Crystal, Space group, Functional, Remark, Result
intermetallic SrPdZn3, "I4mm, tetragonal", PET-OMat-S (machine-learned potential), -, elastic constant C44 22.01 GPa; Poisson's ratio (Hill average) 0.370; longitudinal speed of sound in a polycrystal 3.449 km/s; transverse speed of sound in a polycrystal 1.568 km/s; elastic Debye temperature 191.4 K
gallium aluminum antimonide GaAl6Sb7, "R3m, rhombohedral", PET-OMat-S (machine-learned potential), -, elastic constant C44 24.85 GPa; Poisson's ratio (Hill average) 0.259; Vickers hardness (empirical estimate) 4.222 GPa; longitudinal speed of sound in a polycrystal 4.491 km/s; transverse speed of sound in a polycrystal 2.562 km/s; elastic Debye temperature 272.3 K
sodium magnesium aluminum telluride NaMg2AlTe4, "I-42m, tetragonal", PET-MAD-S 1.6 (machine-learned potential), -, elastic constant C44 17.03 GPa; Poisson's ratio (Hill average) 0.342; longitudinal speed of sound in a polycrystal 3.550 km/s; transverse speed of sound in a polycrystal 1.742 km/s; elastic Debye temperature 179.8 K
Br6CdKSb, "P312, trigonal", PET-OMAD-S (machine-learned potential), -, elastic constant C44 4.65 GPa; highest zone-centre vibration of the computed cell 173.8 cm⁻¹; Poisson's ratio (Hill average) 0.345; longitudinal speed of sound in a polycrystal 2.155 km/s; transverse speed of sound in a polycrystal 1.049 km/s; elastic Debye temperature 107.2 K
Al4GaN2P3, "I-4m2, tetragonal", PET-OMat-S (machine-learned potential), -, elastic constant C44 78.56 GPa; Poisson's ratio (Hill average) 0.270; Vickers hardness (empirical estimate) 8.757 GPa; longitudinal speed of sound in a polycrystal 7.723 km/s; transverse speed of sound in a polycrystal 4.333 km/s; elastic Debye temperature 569.1 K
MgBeSi2As4, I-4, PET-OMAD-S (machine-learned potential), -, elastic constant C44 48.37 GPa; Poisson's ratio (Hill average) 0.273; longitudinal speed of sound in a polycrystal 5.533 km/s; transverse speed of sound in a polycrystal 3.091 km/s; elastic Debye temperature 371.0 K
Sb2S2Se, R3m, MACE-MPA-0+D3(BJ) (machine-learned potential), -, elastic constant C44 23.42 GPa; Poisson's ratio (Hill average) 0.309
strontium calcium oxide SrCaO2, "I41/amd, tetragonal", PET-OMat-S (machine-learned potential), -, elastic constant C44 61.49 GPa; Poisson's ratio (Hill average) 0.227; longitudinal speed of sound in a polycrystal 6.492 km/s; transverse speed of sound in a polycrystal 3.857 km/s; elastic Debye temperature 505.4 K
Pb4CdSTe4, R-3m, PET-OMat-S (machine-learned potential), -, elastic constant C44 15.78 GPa; Poisson's ratio (Hill average) 0.350; longitudinal speed of sound in a polycrystal 2.769 km/s; transverse speed of sound in a polycrystal 1.329 km/s; elastic Debye temperature 139.8 K
zirconium platinum gallium antimonide Zr2Pt2GaSb, "I-42d, tetragonal", PET-OMat-S (machine-learned potential), -, elastic constant C44 68.68 GPa; Poisson's ratio (Hill average) 0.303; longitudinal speed of sound in a polycrystal 4.648 km/s; transverse speed of sound in a polycrystal 2.471 km/s; elastic Debye temperature 298.0 K
strontium magnesium oxide Sr4MgO5, "I4/mmm, tetragonal", MACE-MPA-0 (machine-learned potential), -, elastic constant C44 58.64 GPa; Poisson's ratio (Hill average) 0.217; longitudinal speed of sound in a polycrystal 5.953 km/s; transverse speed of sound in a polycrystal 3.580 km/s; elastic Debye temperature 464.4 K
niobium gallium nitride NbGaN2, "P3m1, trigonal", PET-MAD-S 1.6 (machine-learned potential), -, elastic constant C44 60.27 GPa; Poisson's ratio (Hill average) 0.327; longitudinal speed of sound in a polycrystal 7.108 km/s; transverse speed of sound in a polycrystal 3.604 km/s; elastic Debye temperature 521.2 K
intermetallic TiPt2Cu, "I4/mmm, tetragonal", SevenNet-0 (machine-learned potential), -, elastic constant C44 61.19 GPa; Poisson's ratio (Hill average) 0.398; longitudinal speed of sound in a polycrystal 4.229 km/s; transverse speed of sound in a polycrystal 1.738 km/s; elastic Debye temperature 239.3 K
CsKMg4P4Rb2, "I4mm, tetragonal", PET-OMat-S (machine-learned potential), -, elastic constant C44 13.29 GPa; Poisson's ratio (Hill average) 0.188; longitudinal speed of sound in a polycrystal 4.017 km/s; transverse speed of sound in a polycrystal 2.491 km/s; elastic Debye temperature 270.1 K
BeMg3SeTe3, P3m1, PET-MAD-S 1.6 (machine-learned potential), -, elastic constant C44 13.50 GPa; Poisson's ratio (Hill average) 0.320; longitudinal speed of sound in a polycrystal 4.045 km/s; transverse speed of sound in a polycrystal 2.082 km/s; elastic Debye temperature 226.0 K
FHfN, "R-3m, rhombohedral", PET-MAD-S 1.6 (machine-learned potential), -, elastic constant C44 95.80 GPa; Poisson's ratio (Hill average) 0.351; longitudinal speed of sound in a polycrystal 5.274 km/s; transverse speed of sound in a polycrystal 2.524 km/s; elastic Debye temperature 374.2 K
Sn8S3SeTe4, R-3m, GGA-PBEsol, -, elastic constant C44 50.13 GPa; Poisson's ratio (Hill average) 0.259; longitudinal speed of sound in a polycrystal 3.906 km/s; transverse speed of sound in a polycrystal 2.227 km/s; elastic Debye temperature 244.3 K
NaFePb2O6, R3, MACE-MPA-0 (machine-learned potential), -, elastic constant C44 43.89 GPa; Poisson's ratio (Hill average) 0.289; longitudinal speed of sound in a polycrystal 4.613 km/s; transverse speed of sound in a polycrystal 2.515 km/s; elastic Debye temperature 351.1 K
copper yttrium germanide CuYGe, "P63mc, hexagonal", PET-OMAD-S (machine-learned potential), -, elastic constant C44 69.29 GPa; Poisson's ratio (Hill average) 0.247; longitudinal speed of sound in a polycrystal 4.889 km/s; transverse speed of sound in a polycrystal 2.834 km/s; elastic Debye temperature 355.4 K
intermetallic Mg2PdAg, "Fm-3m, cubic", r²SCAN, -, elastic constant C44 55.75 GPa; Poisson's ratio (Hill average) 0.332; longitudinal speed of sound in a polycrystal 4.491 km/s; transverse speed of sound in a polycrystal 2.255 km/s; elastic Debye temperature 294.1 K
AlIn3P3Sb, "R3m, rhombohedral", GGA-PBEsol, -, elastic constant C44 25.43 GPa; Poisson's ratio (Hill average) 0.305; Vickers hardness (empirical estimate) 4.106 GPa; longitudinal speed of sound in a polycrystal 4.570 km/s; transverse speed of sound in a polycrystal 2.420 km/s; elastic Debye temperature 271.1 K
stannite Cu2GeHgTe4, -, PET-OMat-S+D3(BJ) (machine-learned potential), -, elastic constant C44 25.82 GPa; Poisson's ratio (Hill average) 0.347; longitudinal speed of sound in a polycrystal 3.373 km/s; transverse speed of sound in a polycrystal 1.633 km/s; elastic Debye temperature 179.5 K
ZrCuIn, P63mc, SevenNet-l3i5 (machine-learned potential), doubtful: it relaxed to a cell whose proportions differ from the given one's by over 8%, elastic constant C44 34.59 GPa; Poisson's ratio (Hill average) 0.392; longitudinal speed of sound in a polycrystal 4.109 km/s; transverse speed of sound in a polycrystal 1.731 km/s; elastic Debye temperature 218.5 K
nickel tin oxide NiSnO2, "P63/mmc, hexagonal", GGA-PBEsol, not the ground state; doubtful, elastic constant C44 34.89 GPa; Poisson's ratio (Hill average) 0.362; longitudinal speed of sound in a polycrystal 5.518 km/s; transverse speed of sound in a polycrystal 2.567 km/s; elastic Debye temperature 371.9 K
Ge7S2SeTe4, "R3m, rhombohedral", PET-MAD-S 1.6 (machine-learned potential), doubtful: the cell is unstable against strain in DFT, elastic constant C44 31.45 GPa; Poisson's ratio (Hill average) 0.213; longitudinal speed of sound in a polycrystal 3.300 km/s; transverse speed of sound in a polycrystal 1.994 km/s; elastic Debye temperature 223.3 K
molybdenum tantalum niobium carbide MoTaNbC3, "P-3m1, trigonal", PET-OMat-S (machine-learned potential), -, elastic constant C44 206.6 GPa; Poisson's ratio (Hill average) 0.270; longitudinal speed of sound in a polycrystal 7.191 km/s; transverse speed of sound in a polycrystal 4.037 km/s; elastic Debye temperature 600.8 K
tantalum niobium nitride TaNbN, "P31m, trigonal", MACE-MPA-0 (machine-learned potential), -, elastic constant C44 96.47 GPa; Poisson's ratio (Hill average) 0.342; longitudinal speed of sound in a polycrystal 5.937 km/s; transverse speed of sound in a polycrystal 2.912 km/s; elastic Debye temperature 407.1 K
Li2Cd2PSb, R3m, SevenNet-0 (machine-learned potential), -, elastic constant C44 17.53 GPa; Poisson's ratio (Hill average) 0.333; longitudinal speed of sound in a polycrystal 3.562 km/s; transverse speed of sound in a polycrystal 1.781 km/s; elastic Debye temperature 211.3 K
NbIrNiZn, I-4m2, SevenNet-l3i5 (machine-learned potential), -, elastic constant C44 45.07 GPa; Poisson's ratio (Hill average) 0.411
intermetallic Ni2Cu2Al, "I4/mmm, tetragonal", PET-OMat-S (machine-learned potential), -, elastic constant C44 116.7 GPa; Poisson's ratio (Hill average) 0.375; longitudinal speed of sound in a polycrystal 5.279 km/s; transverse speed of sound in a polycrystal 2.359 km/s; elastic Debye temperature 349.6 K
calcium scandium copper silicide CaScCu2Si2, "P-3m1, trigonal", MACE-MPA-0 (machine-learned potential), -, elastic constant C44 36.54 GPa; Poisson's ratio (Hill average) 0.210; longitudinal speed of sound in a polycrystal 5.489 km/s; transverse speed of sound in a polycrystal 3.326 km/s; elastic Debye temperature 418.0 K
As4Ga5Sb, "R3m, rhombohedral", GFN1-xTB (tight binding), -, elastic constant C44 22.86 GPa; Poisson's ratio (Hill average) 0.304; Vickers hardness (empirical estimate) 3.789 GPa; longitudinal speed of sound in a polycrystal 4.181 km/s; transverse speed of sound in a polycrystal 2.218 km/s; elastic Debye temperature 252.2 K